Computed values

We ran HISS on FeMgPtRh(110) [F-43m] (4.3 Å thin film) (remark: doubtful: the cells may be in different spin or electronic states, so their differences needn't come from the stated change) and found that its work function is 4.19 eV.
When Cu substituting for Mn in a sheet of HMnCl3 (1 in 6) is calculated with GGA-PBEsol (remark: not the ground state), the work function is 5.87 eV.
We ran r²SCAN on the (100) surface of TaIr [Pmma] (13.7 Å film) and found that its work function is 4.41 eV.
We ran mBEEF on a (11-20)-oriented film of PdSe (about 11 Å thick, with sulfur in place of the outermost selenium) and found that its work function is 5.66 eV.
We ran LDA on GeSc5Te5(100) [C2/m] (12.1 Å thin film) and found that its work function is 4.24 eV.
We ran BEEF-vdW on BiCu3S4(010) [Pmn2_1] (13.0 Å thin film) and found that its work function is 4.99 eV.
When the (100) surface of Ta3Mo [Pmma] (4.6 Å film) is calculated with GGA-PBEsol, the work function is 4.63 eV.
We ran HSE on Hf3Mn2Pd(110) [P4/mmm] (9.0 Å thin film) (remark: doubtful: the cells may differ in a second way, such as a distortion that only some of them made, so their differences needn't come from the stated change) and found that its work function is 4.09 eV.